Simulation summary

compound; space group; functional; result
Hf₂GeP; P6₃/mmc; DFT-r2SCAN; bulk elastic modulus 133 GPa
NbTa₅C₄(112̄) slab; C2/m; DFT-PBEsol; specific surface energy 2.4 J/m²